Crystal	Space group	System	Method	Net magnetic moment [μB per atom]
CrS2	Fd-3m	-3% biaxial strain in the (001) plane	GGA-PBEsol	0.67
Ca<sub>2</sub>Cr<sub>2</sub>GeO<sub>7</sub>	P-42<sub>1</sub>m	-	PBE+U	0.50